Computed values

Mg2ScAg (P4/mmm)
functional: r2SCAN
ρ_calc: 4.060 g cm⁻³
mean nearest-neighbour distance: 2.960 angstrom
Sc–neighbour distance averaged over the 8 closest atoms: 3.054 angstrom
Ag–neighbour distance averaged over the 8 closest atoms: 3.054 angstrom

body-centered cubic lead
functional: PBEsol
ρ_calc: 11.55 g cm⁻³
mean nearest-neighbour distance: 3.382 angstrom
lattice parameter a: 3.905 angstrom
min. NN distance for Pb: 3.382 angstrom
expt.: Pb (cubic, Fm-3m): density = 11.37 g/cm³